rubidium copper fluoride (Rb2CuF5) in P4/mmm by DFT-PBEsol (remark: not the ground state; doubtful; without LO-TO splitting) → top zone-centre optical mode 503 cm-1
Nb1 O10 P2 Sb1 in P4mm, +0.8% biaxial strain in the (001) plane by DFT-r2SCAN (remark: without LO-TO splitting) → top zone-centre optical mode 1152 cm-1
As1 Ga1 O3 in R3m by MACE-MPA-0 (machine-learned potential) (remark: without LO-TO splitting) → top zone-centre optical mode 713 cm-1
Al1 As6 In6 Sb1 in R3m by GAM (remark: without LO-TO splitting) → top zone-centre optical mode 328 cm-1